Calculated properties

formula  symmetry  system  method  remark  result
NbRh  Pmma  -  SCAN  -  density of states N(E) averaged over approximately E_F ± 0.2 eV 0.896 states/eV per atom; mean magnitude of the group velocity on the Fermi surface 4.287 10⁵ m/s
LaInPb  I41md  -  DFT-PBE  -  volume 32.6 Å^3/atom
TiMo2ReS8  Imm2  -  GFN1-xTB (tight binding)  doubtful: it relaxed to a cell whose proportions differ from the given one's by over 8%  density of states N(E) averaged over approximately E_F ± 0.4 eV 0.280 states/eV per atom; VRH shear modulus G 19.74 GPa; E_Hill 52.54 GPa; Voigt-Reuss-Hill Poisson ratio ν_VRH 0.331
cubic LuO3Y  Pm-3m, #221  -  DFT-r2SCAN  -  volume 14.6 Å^3/atom
WPtPd  Imm2  -3.6% biaxial strain in the (001) plane  optB88-vdW  -  density of states N(E) averaged over approximately E_F ± 0.2 eV 0.532 states/eV per atom; mean magnitude of the group velocity on the Fermi surface 5.247 10⁵ m/s
CsCl-type AlIr  -  -  DFT-PBE  -  volume 13.7 Å^3/atom
monoclinic Ge2S2Sc2Te3  Cm, #8  at 3 GPa  DFT-HSE06  -  calculated direct band gap 0.988 eV
tetragonal O6SnSr2Ti  I4/m, #87  -  DFT-PBEsol  -  volume 12.7 Å^3/atom
hexagonal CSi  P63/mmc, #194  -  DFT (LDA)  doubtful: it includes the strain energy of another functional's geometry  relative energy E_rel (reference: P63mc structure) 774.4 meV per atom
monoclinic Mo3S3Te5W  Cm, #8  +3.6% shear strain between [010] and [001]  rVV10  -  m_e* 0.64 m_e
hexagonal CsF9Fe3Rb2  P63/mmc, #194  -  DFT-r2SCAN  -  net spin moment 0.00 μB per atom
trigonal HfSSe  P3m1, #156  +1.5% uniaxial strain along [1-100]  PBE+D3(BJ)  -  strain averaged over the two transverse directions -0.260 %
cubic Ba2O6PbSn  Fm-3m, #225  -  DFT-HSE06  -  calculated energy band gap 0.31 eV
chalcopyrite MgSiN2  I-42d  -0.5% uniaxial strain along [001]  DFT-PBE  -  m_e* 0.43 m_e
Ti3MoAl8  Imm2  -1.5% biaxial strain in the (001) plane  EAM (force field)  -  volume 16.9 Å^3/atom
tetragonal GeSiSn2  P-4m2, #115  -  r2SCAN+rVV10  -  volume 27.8 Å^3/atom
tetragonal Ba2Co2F2OS2  I4/mmm, #139  -  DFT-PBEsol  -  net spin moment 0.63 μB per atom
monoclinic MoO6W  P21, #4  -1% biaxial strain in the (001) plane  DFT-PBEsol  doubtful  hole effective mass m_h* harmonically averaged over directions 1.736 m_e
orthorhombic Cd2MgSSe2  Imm2, #44  -3.6% biaxial strain in the (001) plane  DFT-PBE  -  volume 26.6 Å^3/atom
monoclinic NbS4Sc  P2/m, #10  +1.5% biaxial strain in the (100) plane  rev-vdW-DF2  -  volume 21.0 Å^3/atom
trigonal AlInN3Sc  P3m1, #156  P3m1 order with 17% unlike pairs  DFT-r2SCAN  -  formation enthalpy -1.08 eV/atom
tetragonal AlNbRu2  P4/mmm, #123  +6.75% shear strain between [110] and [001]  LDA (VWN)  -  density of states N(E) averaged over approximately E_F ± 0.2 eV 0.331 states/eV per atom; mean magnitude of the group velocity on the Fermi surface 4.259 10⁵ m/s
hexagonal IrPdSi  P-62m, #189  -  PET-OMat-S (machine-learned potential)  -  volume 14.5 Å^3/atom
rhombohedral GeN2Zn  R3m, #160  -  RPBE  -  formation enthalpy -0.04 eV/atom